Relaxed structures from a DFT study of an adlayer of TiCp on Si/Ti-terminated Ti5Si3(0001)

They can include metastable forms and reference structures, such as a clean host or a free molecule. Learned potentials proposed many of the starting structures, and made any amorphous part.

A slab (C25H25Si36Ti59, net moment 2.1 μB), relaxed in rev-vdW-DF2 with the first 48 atoms held:
145
Lattice="12.894 0 0 -6.447 11.1665 0 0 0 27.5" pbc="T T F"
Si 6.447 0.807 6
Si 2.525 1.458 6
Si 10.369 1.458 6
Ti 0 1.858 6
Ti 4.838 2.793 6
Ti 8.056 2.793 6
Si 0 4.529 6
Si 3.922 5.18 6
Si 8.972 5.18 6
Ti 6.447 5.58 6
Ti -1.609 6.515 6
Ti 1.609 6.515 6
Si 6.447 8.251 6
Si -2.525 8.902 6
Si 2.525 8.902 6
Ti 0 9.303 6
Ti -4.838 10.237 6
Ti 4.838 10.237 6
Ti 4.298 0 7.276
Ti 8.596 0 7.276
Ti -2.149 3.722 7.276
Ti 2.149 3.722 7.276
Ti -4.298 7.444 7.276
Ti 4.298 7.444 7.276
Ti 1.609 0.929 8.552
Ti 11.285 0.929 8.552
Ti 6.447 1.864 8.552
Si 3.922 2.264 8.552
Si 8.972 2.264 8.552
Si 0 2.915 8.552
Ti 4.838 4.651 8.552
Ti 8.056 4.651 8.552
Ti 0 5.586 8.552
Si -2.525 5.987 8.552
Si 2.525 5.987 8.552
Si 6.447 6.637 8.552
Ti -1.609 8.373 8.552
Ti 1.609 8.373 8.552
Ti 6.447 9.308 8.552
Si -3.922 9.709 8.552
Si 3.922 9.709 8.552
Si 0 10.36 8.552
Ti 4.298 0 9.829
Ti 8.596 0 9.829
Ti -2.149 3.722 9.829
Ti 2.149 3.722 9.829
Ti -4.298 7.444 9.829
Ti 4.298 7.444 9.829
Ti -4.899 10.272 11.043
Si 6.442 0.795 11.081
Si 2.53 1.466 11.072
Si 10.326 1.483 11.107
Ti -0.011 1.835 11.09
Ti 8.023 2.824 11.077
Si 0.006 4.503 11.083
Si 3.943 5.18 11.098
Si 9.018 5.206 11.119
Ti -1.57 6.555 11.064
Si 6.432 8.251 11.055
Si -2.587 8.935 11.141
Si 2.518 8.888 11.072
Ti -0.02 9.288 11.134
Ti 4.834 2.781 11.175
Ti 6.468 5.594 11.16
Ti 1.638 6.488 11.155
Ti 4.809 10.241 11.152
Ti 4.314 0.043 12.444
Ti 2.195 3.713 12.43
Ti 4.31 7.454 12.443
Ti 2.118 11.12 12.405
Ti -2.11 3.717 12.49
Ti 8.524 7.437 12.464
Ti 0.045 5.623 13.434
Ti 11.295 0.922 13.468
Ti 1.617 0.961 13.514
Ti 6.483 1.838 13.529
Si 9.009 2.245 13.547
Ti 4.835 4.641 13.521
Ti 8.108 4.673 13.524
Si -2.504 5.995 13.507
Ti 1.603 8.335 13.463
Ti 6.383 9.309 13.453
Si -3.986 9.747 13.474
Si 0.005 2.931 13.645
Ti -1.699 8.407 13.58
Si 3.866 9.743 13.843
Si -0.002 10.317 13.754
Si 3.939 2.228 13.922
Si 2.547 5.958 13.86
Si 6.451 6.639 13.901
Ti 8.408 0.229 15.092
Ti 2.089 3.634 15.117
Ti 4.276 7.463 15.15
Ti -2.135 10.813 15.16
Ti 8.808 6.985 15.319
H 8.707 3.92 15.362
H -2.19 7.687 15.384
C -2.36 8.757 15.842
H -4.614 9.241 15.826
H 7.092 2.933 15.987
C 8.782 4.856 15.964
H -1.874 5.02 16.079
C -3.625 9.336 16.293
H 1.077 0.993 16.377
C 7.549 2.033 16.398
C -2.846 5.343 16.443
H -0.668 3.032 16.459
C 1.31 2.014 16.686
H 9.739 2.516 16.661
C 0.381 3.091 16.734
H 6.7 5.268 16.665
H -0.321 8.933 16.731
H 5.718 0.864 16.776
C 6.807 0.904 16.803
C 8.915 1.82 16.778
C 7.762 5.459 16.767
H 2.305 9.047 16.843
C -1.362 9.239 16.765
H 4.861 9.977 16.808
C 3.205 8.469 17.008
C 4.544 8.955 16.99
C 2.559 2.499 17.167
C 1.058 4.242 17.201
C 3.245 7.079 17.248
C 5.402 7.858 17.224
H 3.475 1.925 17.272
H 2.377 6.435 17.299
H 6.482 7.916 17.26
C 8.993 0.553 17.399
H 0.609 5.222 17.355
C 4.606 6.689 17.373
C -3.354 10.215 17.368
C 1.248 11.137 17.398
C 2.411 3.873 17.468
C -3.102 6.292 17.45
H 4.965 5.684 17.579
C 8.385 6.376 17.641
C -1.972 10.15 17.652
H 9.884 0.113 17.838
H 3.189 4.514 17.866
H 0.976 10.195 17.862
H -4.085 10.835 17.881
H -2.359 6.888 17.976
H 7.894 7.023 18.363
H -1.469 10.72 18.431

A slab (C25H25Si36Ti59, net moment 4.7 μB), relaxed in rev-vdW-DF2 with the first 48 atoms held:
145
Lattice="12.894 0 0 -6.447 11.1665 0 0 0 27.5" pbc="T T F"
Si 6.447 0.807 6
Si 2.525 1.458 6
Si 10.369 1.458 6
Ti 0 1.858 6
Ti 4.838 2.793 6
Ti 8.056 2.793 6
Si 0 4.529 6
Si 3.922 5.18 6
Si 8.972 5.18 6
Ti 6.447 5.58 6
Ti -1.609 6.515 6
Ti 1.609 6.515 6
Si 6.447 8.251 6
Si -2.525 8.902 6
Si 2.525 8.902 6
Ti 0 9.303 6
Ti -4.838 10.237 6
Ti 4.838 10.237 6
Ti 4.298 0 7.276
Ti 8.596 0 7.276
Ti -2.149 3.722 7.276
Ti 2.149 3.722 7.276
Ti -4.298 7.444 7.276
Ti 4.298 7.444 7.276
Ti 1.609 0.929 8.552
Ti 11.285 0.929 8.552
Ti 6.447 1.864 8.552
Si 3.922 2.264 8.552
Si 8.972 2.264 8.552
Si 0 2.915 8.552
Ti 4.838 4.651 8.552
Ti 8.056 4.651 8.552
Ti 0 5.586 8.552
Si -2.525 5.987 8.552
Si 2.525 5.987 8.552
Si 6.447 6.637 8.552
Ti -1.609 8.373 8.552
Ti 1.609 8.373 8.552
Ti 6.447 9.308 8.552
Si -3.922 9.709 8.552
Si 3.922 9.709 8.552
Si 0 10.36 8.552
Ti 4.298 0 9.829
Ti 8.596 0 9.829
Ti -2.149 3.722 9.829
Ti 2.149 3.722 9.829
Ti -4.298 7.444 9.829
Ti 4.298 7.444 9.829
Si 6.444 0.773 11.093
Si 2.519 1.459 11.077
Si 10.335 1.484 11.09
Ti -0.01 1.859 11.127
Ti 4.829 2.778 11.145
Ti 8.014 2.818 11.069
Si 0.015 4.521 11.078
Si 3.927 5.177 11.067
Si 8.997 5.195 11.129
Ti -1.586 6.52 11.108
Si 6.444 8.239 11.088
Si -2.534 8.899 11.084
Si 2.565 8.935 11.11
Ti 0.01 9.272 11.077
Ti 4.87 10.267 11.056
Ti 6.453 5.576 11.153
Ti 1.627 6.525 11.154
Ti -4.835 10.23 11.16
Ti -2.109 3.72 12.44
Ti 2.178 3.735 12.424
Ti 4.29 7.411 12.429
Ti 8.585 7.45 12.439
Ti -2.192 11.154 12.42
Ti 8.585 0.041 12.493
Ti 1.627 0.914 13.484
Ti 11.275 0.98 13.496
Ti 6.426 1.9 13.451
Ti 4.83 4.629 13.478
Ti 0.037 5.572 13.488
Ti -1.593 8.394 13.513
Ti 1.624 8.384 13.481
Ti 6.432 9.317 13.509
Si 3.925 9.734 13.528
Si 8.93 2.33 13.58
Ti 8.065 4.721 13.61
Si 0.011 10.378 13.595
Si -2.473 5.996 13.659
Si 3.924 2.221 13.829
Si 0.04 2.918 13.772
Si 2.542 6.014 13.846
Si 6.387 6.676 13.792
Si -3.925 9.677 13.882
Ti 2.146 3.683 15.102
Ti 8.545 7.303 15.105
Ti -2.032 11.057 15.11
Ti 10.764 3.373 15.177
Ti 4.315 7.794 15.177
H 11.034 0.292 15.421
H 8 4.291 15.767
C 10.821 1.257 15.94
H 8.569 1.283 15.991
H 2.875 10.364 16.037
H -2.278 5.294 16.238
C 8.305 5.284 16.171
H -1.046 8.421 16.328
H 0.792 10.381 16.292
C 9.51 1.683 16.355
C -3.258 5.712 16.499
C 3.375 9.534 16.517
H 4.332 5.21 16.566
C -1.21 9.452 16.648
C -0.233 10.485 16.627
H -0.055 1.806 16.699
H 5.524 10.2 16.692
C -1.125 1.953 16.752
C 3.461 4.605 16.809
H 4.364 2.595 16.902
H 1.747 6.068 16.908
H 6.335 6.073 16.857
C 7.414 6.167 16.859
H 1.67 8.141 16.874
C 2.737 8.346 16.948
C 4.756 9.45 16.853
C 3.483 3.21 17.005
C 2.121 5.058 17.001
C 5.629 0.502 17.129
C -2.4 10.002 17.209
H 6.139 1.455 17.261
C 9.665 2.691 17.316
C 2.16 2.783 17.301
C 1.332 3.937 17.317
C -3.336 6.876 17.282
H -3.345 9.493 17.361
C 4.286 0.196 17.495
H 1.842 1.763 17.501
H 0.272 3.974 17.512
C 8.182 7.168 17.495
C 4.951 8.217 17.518
C 11.058 2.874 17.552
C 3.718 7.541 17.585
H -2.49 7.437 17.667
H 8.866 3.248 17.797
H 3.581 0.87 17.965
H 5.871 7.876 17.97
H 3.548 6.609 18.107
H 7.811 8.009 18.075
H -1.426 3.577 18.273

A slab (C25H25Si36Ti59, net moment 2.3 μB), relaxed in rev-vdW-DF2 with the first 48 atoms held:
145
Lattice="12.894 0 0 -6.447 11.1665 0 0 0 27.5" pbc="T T F"
Si 6.447 0.807 6
Si 2.525 1.458 6
Si 10.369 1.458 6
Ti 0 1.858 6
Ti 4.838 2.793 6
Ti 8.056 2.793 6
Si 0 4.529 6
Si 3.922 5.18 6
Si 8.972 5.18 6
Ti 6.447 5.58 6
Ti -1.609 6.515 6
Ti 1.609 6.515 6
Si 6.447 8.251 6
Si -2.525 8.902 6
Si 2.525 8.902 6
Ti 0 9.303 6
Ti -4.838 10.237 6
Ti 4.838 10.237 6
Ti 4.298 0 7.276
Ti 8.596 0 7.276
Ti -2.149 3.722 7.276
Ti 2.149 3.722 7.276
Ti -4.298 7.444 7.276
Ti 4.298 7.444 7.276
Ti 1.609 0.929 8.552
Ti 11.285 0.929 8.552
Ti 6.447 1.864 8.552
Si 3.922 2.264 8.552
Si 8.972 2.264 8.552
Si 0 2.915 8.552
Ti 4.838 4.651 8.552
Ti 8.056 4.651 8.552
Ti 0 5.586 8.552
Si -2.525 5.987 8.552
Si 2.525 5.987 8.552
Si 6.447 6.637 8.552
Ti -1.609 8.373 8.552
Ti 1.609 8.373 8.552
Ti 6.447 9.308 8.552
Si -3.922 9.709 8.552
Si 3.922 9.709 8.552
Si 0 10.36 8.552
Ti 4.298 0 9.829
Ti 8.596 0 9.829
Ti -2.149 3.722 9.829
Ti 2.149 3.722 9.829
Ti -4.298 7.444 9.829
Ti 4.298 7.444 9.829
Si 6.451 0.791 11.087
Si 2.532 1.452 11.088
Si 10.329 1.487 11.105
Ti -0.01 1.822 11.072
Ti 8.024 2.821 11.06
Si 0 4.491 11.097
Si 3.927 5.183 11.084
Si 9.003 5.206 11.094
Ti 6.456 5.587 11.133
Ti -1.572 6.538 11.066
Ti 1.616 6.498 11.14
Si 6.432 8.247 11.075
Si -2.556 8.919 11.133
Si 2.518 8.895 11.065
Ti -0.008 9.294 11.148
Ti -4.868 10.246 11.096
Ti 4.837 2.785 11.161
Ti 4.816 10.244 11.159
Ti 4.313 0.011 12.441
Ti 2.198 3.699 12.416
Ti 8.546 7.443 12.446
Ti 4.281 7.462 12.427
Ti 2.163 11.129 12.425
Ti -2.15 3.755 12.488
Ti 0.02 5.636 13.444
Ti 11.274 0.934 13.472
Ti 1.601 0.969 13.549
Ti 6.463 1.859 13.508
Si 8.969 2.279 13.54
Ti 4.826 4.637 13.49
Ti 8.068 4.694 13.501
Ti 1.622 8.347 13.477
Ti 6.407 9.303 13.485
Si -0.018 2.954 13.572
Si -2.49 6.043 13.567
Ti -1.616 8.432 13.607
Si -3.972 9.728 13.621
Si 2.526 5.943 13.799
Si 6.414 6.644 13.807
Si 0.063 10.385 13.779
Si 3.941 2.235 13.889
Si 3.901 9.731 13.877
Ti 2.035 3.628 15.078
Ti 4.276 7.391 15.116
Ti -2.069 10.974 15.107
Ti 8.571 0.311 15.169
Ti 8.623 7.073 15.205
H 8.378 3.987 15.412
H -1.575 7.935 15.679
C 8.573 4.949 15.944
H -2.069 4.994 16
H 1.158 0.855 16.09
H 10.061 2.851 16.095
C -1.887 8.932 16.085
H -4.219 9.011 16.073
H -0.743 2.756 16.244
C -3.015 5.384 16.367
C -3.226 9.353 16.409
C 1.305 1.879 16.462
C 9.525 2.025 16.545
C 0.286 2.869 16.566
H 7.392 2.751 16.666
H 6.546 5.476 16.696
H 2.065 8.788 16.664
C 8.133 1.976 16.839
C 7.615 5.63 16.756
H 11.175 0.573 16.927
H 2.09 6.159 16.88
C 2.947 8.192 16.883
H 0.07 9.658 16.877
C -1.008 9.763 16.854
C 10.113 0.811 16.977
C 2.958 6.789 17.007
H 4.631 9.684 17.045
C 2.483 2.416 17.07
C 4.279 8.663 17.088
H 3.446 1.928 17.164
C 0.838 4.021 17.166
C -3.185 6.384 17.334
C 4.291 6.374 17.271
C 5.095 7.544 17.339
C -3.157 10.466 17.266
H 0.3 4.94 17.391
H 4.628 5.351 17.415
C 7.879 0.739 17.473
C 2.198 3.732 17.483
H 6.157 7.593 17.525
C -1.787 10.73 17.53
C 9.089 0.022 17.564
C 8.312 6.554 17.564
H -4.006 11.02 17.653
H -2.394 6.949 17.82
H 6.929 0.421 17.878
H 2.887 4.394 17.995
H 2.767 10.244 18.075
H 5.018 0.363 18.174
H 7.891 7.255 18.28

A slab (C25H25Si36Ti59, net moment 2 μB), relaxed in rev-vdW-DF2 with the first 48 atoms held:
145
Lattice="12.894 0 0 -6.447 11.1665 0 0 0 27.5" pbc="T T F"
Si 6.447 0.807 6
Si 2.525 1.458 6
Si 10.369 1.458 6
Ti 0 1.858 6
Ti 4.838 2.793 6
Ti 8.056 2.793 6
Si 0 4.529 6
Si 3.922 5.18 6
Si 8.972 5.18 6
Ti 6.447 5.58 6
Ti -1.609 6.515 6
Ti 1.609 6.515 6
Si 6.447 8.251 6
Si -2.525 8.902 6
Si 2.525 8.902 6
Ti 0 9.303 6
Ti -4.838 10.237 6
Ti 4.838 10.237 6
Ti 4.298 0 7.276
Ti 8.596 0 7.276
Ti -2.149 3.722 7.276
Ti 2.149 3.722 7.276
Ti -4.298 7.444 7.276
Ti 4.298 7.444 7.276
Ti 1.609 0.929 8.552
Ti 11.285 0.929 8.552
Ti 6.447 1.864 8.552
Si 3.922 2.264 8.552
Si 8.972 2.264 8.552
Si 0 2.915 8.552
Ti 4.838 4.651 8.552
Ti 8.056 4.651 8.552
Ti 0 5.586 8.552
Si -2.525 5.987 8.552
Si 2.525 5.987 8.552
Si 6.447 6.637 8.552
Ti -1.609 8.373 8.552
Ti 1.609 8.373 8.552
Ti 6.447 9.308 8.552
Si -3.922 9.709 8.552
Si 3.922 9.709 8.552
Si 0 10.36 8.552
Ti 4.298 0 9.829
Ti 8.596 0 9.829
Ti -2.149 3.722 9.829
Ti 2.149 3.722 9.829
Ti -4.298 7.444 9.829
Ti 4.298 7.444 9.829
Ti -4.898 10.272 11.045
Si 6.441 0.794 11.084
Si 2.53 1.465 11.072
Si 10.327 1.484 11.106
Ti -0.011 1.834 11.09
Ti 8.022 2.824 11.077
Si 0.006 4.503 11.084
Si 3.944 5.18 11.098
Si 9.017 5.206 11.118
Ti -1.571 6.555 11.065
Si 6.432 8.252 11.056
Si -2.588 8.936 11.141
Si 2.518 8.888 11.069
Ti -0.02 9.285 11.132
Ti 4.834 2.781 11.174
Ti 6.468 5.595 11.159
Ti 1.638 6.487 11.154
Ti 4.809 10.241 11.153
Ti 4.312 0.044 12.449
Ti 2.197 3.711 12.429
Ti 4.309 7.455 12.443
Ti 2.122 11.119 12.403
Ti -2.111 3.72 12.49
Ti 8.525 7.437 12.466
Ti 0.044 5.623 13.434
Ti 11.294 0.922 13.467
Ti 1.618 0.963 13.518
Ti 6.485 1.836 13.534
Si 9.012 2.244 13.545
Ti 4.837 4.641 13.521
Ti 8.104 4.672 13.52
Si -2.504 5.995 13.513
Ti 1.606 8.334 13.459
Ti 6.385 9.308 13.455
Si -3.985 9.748 13.479
Si 0.005 2.931 13.641
Ti -1.699 8.408 13.58
Si 0.001 10.312 13.741
Si 3.869 9.745 13.847
Si 3.941 2.229 13.924
Si 2.547 5.957 13.857
Si 6.448 6.64 13.901
Ti 8.399 0.225 15.084
Ti 2.086 3.635 15.115
Ti 4.273 7.465 15.151
Ti -2.11 10.803 15.174
Ti 8.797 6.985 15.32
H 8.685 3.92 15.362
H -2.198 7.678 15.376
C -2.358 8.746 15.839
H -4.606 9.257 15.831
H 7.059 2.924 15.95
C 8.766 4.855 15.965
H -1.89 5.01 16.076
H 1.102 0.973 16.35
C -3.615 9.337 16.297
C 7.52 2.024 16.364
H -0.668 2.992 16.446
C -2.86 5.337 16.441
H 5.691 0.856 16.747
C 1.322 1.995 16.668
H 9.703 2.526 16.653
C 0.38 3.06 16.725
H 6.686 5.274 16.668
H -0.316 8.891 16.725
C 6.781 0.893 16.772
C 8.882 1.825 16.765
C 7.749 5.461 16.769
H 2.287 9.039 16.844
C -1.352 9.21 16.764
H 4.843 9.971 16.831
C 3.187 8.46 17.01
C 4.525 8.947 17.004
C 2.563 2.49 17.159
C 1.042 4.215 17.203
C 3.225 7.068 17.239
C 5.383 7.849 17.235
H 3.486 1.927 17.264
H 2.357 6.423 17.28
H 6.463 7.907 17.277
C 8.962 0.564 17.396
H 0.581 5.188 17.366
C -3.111 6.287 17.449
C 4.586 6.678 17.37
C -3.332 10.207 17.377
C 1.222 11.137 17.384
C 2.398 3.859 17.472
H 4.943 5.672 17.57
C 8.377 6.375 17.642
C -1.95 10.122 17.66
H 9.852 0.13 17.845
H 0.953 10.195 17.849
H 3.166 4.506 17.881
H -4.054 10.832 17.895
H -2.365 6.88 17.973
H 7.89 7.024 18.365
H -1.439 10.681 18.441

A slab (C35H35Si36Ti61, net moment 1.1 μB), relaxed in rev-vdW-DF2 with the first 48 atoms held:
167
Lattice="12.894 0 0 -6.447 11.1665 0 0 0 27.5" pbc="T T F"
Si 6.447 0.807 6
Si 2.525 1.458 6
Si 10.369 1.458 6
Ti 0 1.858 6
Ti 4.838 2.793 6
Ti 8.056 2.793 6
Si 0 4.529 6
Si 3.922 5.18 6
Si 8.972 5.18 6
Ti 6.447 5.58 6
Ti -1.609 6.515 6
Ti 1.609 6.515 6
Si 6.447 8.251 6
Si -2.525 8.902 6
Si 2.525 8.902 6
Ti 0 9.303 6
Ti -4.838 10.237 6
Ti 4.838 10.237 6
Ti 4.298 0 7.276
Ti 8.596 0 7.276
Ti -2.149 3.722 7.276
Ti 2.149 3.722 7.276
Ti -4.298 7.444 7.276
Ti 4.298 7.444 7.276
Ti 1.609 0.929 8.552
Ti 11.285 0.929 8.552
Ti 6.447 1.864 8.552
Si 3.922 2.264 8.552
Si 8.972 2.264 8.552
Si 0 2.915 8.552
Ti 4.838 4.651 8.552
Ti 8.056 4.651 8.552
Ti 0 5.586 8.552
Si -2.525 5.987 8.552
Si 2.525 5.987 8.552
Si 6.447 6.637 8.552
Ti -1.609 8.373 8.552
Ti 1.609 8.373 8.552
Ti 6.447 9.308 8.552
Si -3.922 9.709 8.552
Si 3.922 9.709 8.552
Si 0 10.36 8.552
Ti 4.298 0 9.829
Ti 8.596 0 9.829
Ti -2.149 3.722 9.829
Ti 2.149 3.722 9.829
Ti -4.298 7.444 9.829
Ti 4.298 7.444 9.829
Si 2.522 1.451 11.039
Ti -0.02 1.82 11.034
Ti 7.984 2.844 11.002
Ti 1.563 6.539 11.022
Ti 4.863 10.265 11.027
Si 6.413 0.817 11.108
Si 10.313 1.473 11.123
Ti 4.795 2.798 11.136
Si 0.015 4.496 11.088
Si 3.884 5.201 11.131
Si 8.994 5.216 11.069
Ti 6.443 5.583 11.138
Ti -1.576 6.521 11.111
Si 6.466 8.253 11.12
Si -2.512 8.899 11.11
Si 2.574 8.91 11.211
Ti 0.014 9.318 11.193
Ti -4.801 10.217 11.152
Ti 4.244 0.011 12.421
Ti -2.102 3.8 12.438
Ti 8.503 0.005 12.455
Ti 2.148 3.678 12.462
Ti 4.444 7.37 12.517
Ti -4.288 7.454 12.458
Si 9.08 2.251 13.308
Ti 1.595 0.891 13.429
Si 2.504 6.032 13.447
Si 3.797 9.609 13.362
Ti 11.319 0.797 13.526
Ti 6.473 1.972 13.537
Si -0.058 2.849 13.52
Ti 8.142 4.578 13.475
Ti 0.043 5.508 13.541
Ti 4.824 4.71 13.568
Ti -1.588 8.407 13.589
Si -2.482 6.007 13.66
Ti 1.48 8.408 13.71
Ti 6.387 9.399 13.663
Si 3.895 2.248 13.762
Si -0.084 10.496 13.806
Si 6.582 6.63 13.87
Si -3.92 9.633 13.882
H 6.4 3.894 14.161
Ti 4.098 0.042 15.242
H 10.764 0.109 15.234
Ti 8.354 0.548 15.222
C 8.296 3.002 15.161
Ti 1.755 3.204 15.184
H 3.942 5.623 15.182
Ti 8.727 7.066 15.361
H 5.308 8.719 15.391
H 10.502 2.744 15.482
H 2.607 7.875 15.457
H -0.083 5.803 15.575
C 5.379 10.966 15.629
H 6.138 2.368 15.744
Ti -5.251 10.776 15.806
C 9.506 2.534 15.865
Ti 6.783 4.791 15.876
C 5.711 9.589 15.949
C 7.21 2.418 15.986
H -2.521 4.714 16.046
C 0.488 4.945 16.01
C 4.658 5.339 15.99
Ti 0.146 9.545 16.137
H 4.409 3.153 16.17
C 1.984 8.436 16.201
H 3.171 10.368 16.336
H 2.476 5.886 16.393
H -1.11 3.454 16.45
C -0.102 3.799 16.619
C 4.795 4.066 16.608
C 1.794 5.075 16.583
C -2.945 5.52 16.621
C 2.306 9.774 16.694
C 12.252 0.563 16.79
H -1.266 6.972 16.781
H 5.153 7.386 16.766
H -0.809 1.621 16.89
C 5.194 6.313 16.895
C -2.286 6.696 17.028
C 7.781 1.744 17.13
C 9.186 1.866 17.058
C 8.608 5.558 17.121
C -1.936 9.982 17.123
H 0.739 6.838 17.24
C 1.141 7.837 17.218
H -1.551 8.958 17.228
C -3.331 10.324 17.154
C 5.24 0.011 17.349
C 6.292 9.545 17.26
H -4.128 9.58 17.258
C 3.011 0.562 17.371
C 4.33 1.087 17.415
H 8.072 4.617 17.402
H 6.31 0.084 17.529
C 0.838 3.219 17.492
C 2.008 4.017 17.485
H 2.114 1.121 17.618
H 4.579 2.1 17.678
H 9.899 1.483 17.788
C 5.49 4.237 17.833
H 6.634 8.65 17.769
C 6.299 10.855 17.782
C 8.501 6.753 17.913
C -3.175 7.42 17.863
H 7.242 1.437 18.019
C 5.664 5.628 18.026
C 1.755 9.896 18.01
H 0.669 2.356 18.127
H 2.893 3.859 18.091
C 1.026 8.741 18.303
H -2.951 8.31 18.436
H 5.805 3.465 18.532
H 7.653 7.065 18.505
H 1.833 10.774 18.647
H -6.213 11.143 18.763
H 6.108 6.069 18.912
H 0.425 8.576 19.197

A slab (C35H35Si36Ti61, net moment 1.1 μB), relaxed in rev-vdW-DF2 with the first 48 atoms held:
167
Lattice="12.894 0 0 -6.447 11.1665 0 0 0 27.5" pbc="T T F"
Si 6.447 0.807 6
Si 2.525 1.458 6
Si 10.369 1.458 6
Ti 0 1.858 6
Ti 4.838 2.793 6
Ti 8.056 2.793 6
Si 0 4.529 6
Si 3.922 5.18 6
Si 8.972 5.18 6
Ti 6.447 5.58 6
Ti -1.609 6.515 6
Ti 1.609 6.515 6
Si 6.447 8.251 6
Si -2.525 8.902 6
Si 2.525 8.902 6
Ti 0 9.303 6
Ti -4.838 10.237 6
Ti 4.838 10.237 6
Ti 4.298 0 7.276
Ti 8.596 0 7.276
Ti -2.149 3.722 7.276
Ti 2.149 3.722 7.276
Ti -4.298 7.444 7.276
Ti 4.298 7.444 7.276
Ti 1.609 0.929 8.552
Ti 11.285 0.929 8.552
Ti 6.447 1.864 8.552
Si 3.922 2.264 8.552
Si 8.972 2.264 8.552
Si 0 2.915 8.552
Ti 4.838 4.651 8.552
Ti 8.056 4.651 8.552
Ti 0 5.586 8.552
Si -2.525 5.987 8.552
Si 2.525 5.987 8.552
Si 6.447 6.637 8.552
Ti -1.609 8.373 8.552
Ti 1.609 8.373 8.552
Ti 6.447 9.308 8.552
Si -3.922 9.709 8.552
Si 3.922 9.709 8.552
Si 0 10.36 8.552
Ti 4.298 0 9.829
Ti 8.596 0 9.829
Ti -2.149 3.722 9.829
Ti 2.149 3.722 9.829
Ti -4.298 7.444 9.829
Ti 4.298 7.444 9.829
Si 2.525 1.45 11.03
Ti -0.016 1.822 11.044
Ti 7.989 2.846 10.991
Ti 4.848 10.263 11.043
Si 6.414 0.816 11.08
Si 10.318 1.474 11.126
Ti 4.799 2.793 11.122
Si 0.014 4.502 11.071
Si 9.006 5.22 11.107
Ti 6.452 5.579 11.145
Ti -1.567 6.528 11.094
Ti 1.587 6.525 11.053
Si 6.448 8.256 11.121
Si -2.514 8.9 11.095
Ti -4.813 10.219 11.131
Si 3.9 5.195 11.18
Si 2.566 8.907 11.22
Ti 0.009 9.318 11.192
Ti 8.491 0.017 12.449
Ti 2.129 3.677 12.433
Ti -2.078 3.791 12.44
Ti -4.29 7.479 12.435
Ti -2.2 11.164 12.408
Ti 4.401 7.379 12.534
Si 9.065 2.277 13.293
Ti 1.603 0.918 13.405
Si 3.768 9.62 13.395
Ti 11.304 0.812 13.546
Ti 6.46 1.969 13.472
Ti 0.039 5.513 13.523
Si 2.531 5.984 13.523
Si -0.047 2.843 13.554
Ti 8.088 4.631 13.55
Si -2.497 6.006 13.607
Ti -1.607 8.422 13.584
Ti 6.367 9.428 13.65
Si 3.893 2.236 13.737
Ti 4.886 4.655 13.732
Ti 1.456 8.392 13.71
Si 6.557 6.692 13.828
Si -0.089 10.494 13.809
Si -3.957 9.639 13.853
H 6.467 3.773 13.993
C 8.406 2.932 15.139
Ti 1.827 3.411 15.124
Ti 8.376 0.533 15.198
Ti -2.368 11.123 15.201
H 10.763 0.084 15.265
Ti -4.098 7.192 15.324
H 10.599 2.65 15.455
H -0.135 5.882 15.542
H 2.464 7.898 15.486
H 5.387 8.717 15.468
H 4.027 4.245 15.575
H 4.132 6.989 15.646
C 5.381 10.982 15.67
C 9.598 2.474 15.846
H 6.254 2.67 15.791
Ti -5.244 10.853 15.758
C 7.307 2.45 15.967
H -2.167 4.914 15.994
C 0.468 5.034 15.967
C 5.766 9.618 15.985
Ti 6.74 5.632 16.139
C 4.718 4.9 16.207
C 1.856 8.476 16.226
Ti 0.065 9.636 16.169
H 2.428 6.043 16.327
H 3.106 10.368 16.344
H -1.058 3.466 16.429
C 4.558 6.325 16.39
C 1.773 5.216 16.531
C -2.737 5.643 16.546
C -0.068 3.864 16.586
H -1.354 7.372 16.72
C 2.209 9.813 16.704
C 12.266 0.605 16.806
H -0.795 1.665 16.898
H 4.526 2.385 16.869
C -2.324 6.933 16.937
C 4.309 1.343 17.017
C 8.835 5.428 17.016
C 2.993 0.822 17.149
C 7.84 1.836 17.143
C 9.251 1.85 17.057
H 8.367 4.436 17.1
C 5.223 0.275 17.21
H 6.304 0.369 17.295
H 2.096 1.423 17.262
H 0.601 6.901 17.289
C 1.019 7.894 17.259
C 6.42 9.614 17.263
C -1.961 10.23 17.303
C -3.353 10.579 17.282
C 2.045 4.161 17.424
C 5.335 4.432 17.436
C 0.899 3.329 17.453
C 5.084 6.7 17.636
C -3.406 7.548 17.603
H -4.163 9.914 17.555
H 5.632 3.428 17.707
C 8.398 6.631 17.673
H 6.851 8.741 17.74
H -1.567 9.268 17.654
H 9.939 1.445 17.798
C 6.395 10.929 17.778
H 7.291 1.568 18.041
H 2.95 4.032 18.01
H 5.094 7.71 18.034
C 1.665 9.955 18.024
H 0.763 2.459 18.089
H -3.377 8.462 18.175
C 5.558 5.532 18.284
C 0.93 8.808 18.335
H 7.594 6.731 18.392
H 0.372 0.08 18.731
H 1.752 10.837 18.654
H 0.34 8.655 19.238
H 6.03 5.479 19.264
